* MgTi₂O₄ (space group I4₁/amd, No. 141), iron on the magnesium site, 1/4 substitution: SCAN+rVV10 D(E) averaged from about 0.4 eV below to about 0.4 eV above EF 0.467 states/eV per atom, spin polarization near the Fermi level -4.67 %, net spin magnetization integrated over the cell 2.652 μB, highest spin magnetic moment among all atomic sites 3.387 μB
* Rh₂CuAl₈ (space group C2/m, No. 12), germanium on the aluminum site (13-fold site), 1/24 substitution: PBEsol D(E) averaged from about 0.4 eV below to about 0.4 eV above EF 0.277 states/eV per atom
* La₂Ir₃Ga (space group R3̄m, No. 166), neutral iridium vacancy, periodic cell with 24 atoms: HSE06 D(E) averaged from about 0.4 eV below to about 0.4 eV above EF 0.410 states/eV per atom
* Ni₂AgIn (space group P3̄m1, No. 164): SG4 D(E) averaged from about 0.4 eV below to about 0.4 eV above EF 0.895 states/eV per atom
* YPd₄Al₃ (space group R3̄m, No. 166), neutral palladium vacancy (14-fold site), periodic cell with 32 atoms: r2SCAN D(E) averaged from about 0.4 eV below to about 0.4 eV above EF 0.389 states/eV per atom
* Sr₃Au₂ (space group R3̄, No. 148), indium on the gold site, 1/12 substitution: PBEsol D(E) averaged from about 0.4 eV below to about 0.4 eV above EF 0.725 states/eV per atom
* Li₂MgIr (space group P4̄3m, No. 215), calcium on the magnesium site (next to 4 Ir, 4 Li and 6 Mg), 1/8 substitution: HSE06 D(E) averaged from about 0.4 eV below to about 0.4 eV above EF 0.262 states/eV per atom
* Sc4Li2AlGa3 (space group Amm2): WC D(E) averaged from about 0.4 eV below to about 0.4 eV above EF 0.758 states/eV per atom
* Al27Cu2Ni16 (space group R3m), far pair: mBEEF D(E) averaged from about 0.4 eV below to about 0.4 eV above EF 0.250 states/eV per atom
* Ti₃Ni₄ (space group R3̄, No. 148), tantalum on the nickel site (14-fold site), 1/16 substitution: rSCAN D(E) averaged from about 0.4 eV below to about 0.4 eV above EF 0.918 states/eV per atom
* ordered Sn₀.₆Si₀.₄ (space group Cm, No. 8), neutral silicon vacancy (site 2 of 4), periodic cell with 30 atoms: LDA D(E) averaged from about 0.4 eV below to about 0.4 eV above EF 0.237 states/eV per atom
* ZnWSe₄ (space group Pnc2, No. 30): MS-PBEl D(E) averaged from about 0.4 eV below to about 0.4 eV above EF 0.392 states/eV per atom
* CaSr3Ni (space group Fmm2): OFR2 D(E) averaged from about 0.4 eV below to about 0.4 eV above EF 0.718 states/eV per atom
* ordered Sn₀.₂₅Ge₀.₆₈₇₅Si₀.₀₆₂₅ (space group P3m1, No. 156): rSCAN D(E) averaged from about 0.4 eV below to about 0.4 eV above EF 0.133 states/eV per atom
* LiVO₂ (space group I4₁/amd, No. 141), neutral interstitial lithium, periodic cell with 32 atoms: r2SCAN D(E) averaged from about 0.4 eV below to about 0.4 eV above EF 0.377 states/eV per atom, net spin magnetization integrated over the cell 0.001 μB, highest spin magnetic moment among all atomic sites 1.652 μB
* ZrAl₈B₁₈ (space group R3̄m, No. 166), long dopant–dopant distance: PBEsol D(E) averaged from about 0.4 eV below to about 0.4 eV above EF 0.130 states/eV per atom
* IrPt₇Ni₂ (space group Cm, No. 8): SOGGA (remark: doubtful: the average over energy may be far from the value at the Fermi level itself, and can even change the other way) D(E) averaged from about 0.4 eV below to about 0.4 eV above EF 1.488 states/eV per atom
* Y₃Ag₃Al₇Ge (space group P1, No. 1), long dopant–dopant distance: N12 D(E) averaged from about 0.4 eV below to about 0.4 eV above EF 0.395 states/eV per atom
* Sc₆Cu₅Zn (space group Cmmm, No. 65): r2SCAN+SOC D(E) averaged from about 0.4 eV below to about 0.4 eV above EF 0.702 states/eV per atom
* MoCo₂Cu (space group I4/mmm, No. 139): r2SCAN+rVV10 D(E) averaged from about 0.4 eV below to about 0.4 eV above EF 0.666 states/eV per atom
* YRe4Si2 (space group P42/mnm), Ga substituting for Si, 1 in 8: rev-vdW-DF2 D(E) averaged from about 0.4 eV below to about 0.4 eV above EF 0.471 states/eV per atom
* Hf3S3Se2Te (space group P3m1), neutral S-on-Te antisite, 36-atom cell: mBEEF D(E) averaged from about 0.4 eV below to about 0.4 eV above EF 0.119 states/eV per atom
* Nb₃Te (space group Pm3̄n, No. 223), rhenium on the niobium site, 1/24 substitution: r2SCAN D(E) averaged from about 0.4 eV below to about 0.4 eV above EF 0.518 states/eV per atom
* Nb₃Ru₄Cu (space group I4/mmm, No. 139), neutral copper antisite on the niobium site (14-fold site), periodic cell with 32 atoms: HSE06 D(E) averaged from about 0.4 eV below to about 0.4 eV above EF 0.277 states/eV per atom